1. a shorted capacitor of tetragonal (P4mm) KNbO3 (001) between Ru-ended RuAl(001) electrodes, 16 cation planes thick, ending in NbO2 below and KO above, CsCl-type RuAl strained to fit the film, abrupt single-domain model, polarized away from the top interface, at the interface that the polarization points toward: r²SCAN+rVV10 (remark: not checked against measurements; the electrode is strained by up to 5.8%) 2D density of O(film)···Ru(electrode) close contacts 12.7 per nm², minimum O(film)–Ru(electrode) interatomic distance d_min 2.10 Å, mean contact distance between the film's oxygen and the electrode's ruthenium atoms 2.10 Å, 2D density of Nb(film)···Ru(electrode) close contacts 25.4 per nm², minimum Nb(film)–Ru(electrode) interatomic distance d_min 2.78 Å, mean contact distance between the film's niobium and the electrode's ruthenium atoms 2.78 Å
2. short-circuited capacitor of tetragonal P4mm PbTiO3(001) with Ru-terminated RuAl(001) electrodes, 16 cation planes thick, ending in TiO2 below and PbO above, CsCl-type RuAl strained to fit the film, abrupt single-domain model, polarized toward the top interface, at the interface that the polarization points away from: r²SCAN+rVV10 (remark: not checked against measurements; the electrode is strained by up to 8.0%) 2D density of O(film)···Ru(electrode) close contacts 13.3 per nm², minimum O(film)–Ru(electrode) interatomic distance d_min 2.02 Å, mean contact distance between the film's oxygen and the electrode's ruthenium atoms 2.02 Å, 2D density of Ti(film)···Ru(electrode) close contacts 26.6 per nm², minimum Ti(film)–Ru(electrode) interatomic distance d_min 3.05 Å, mean contact distance between the film's titanium and the electrode's ruthenium atoms 3.05 Å